Computed values

Task: estimate the TASK result for the (100) face of cotunnite PbCl<sub>2</sub> (7.7 Å film).
Answer: electron affinity 1.9 eV